First-principles data

* rhombohedral GeSb2Se4 in R3m, ultrathin sheet, layer count 1: HSE03 (remark: doubtful: the step to a band edge, which was taken from another method's bands, may not hold here) electron affinity 5.53 eV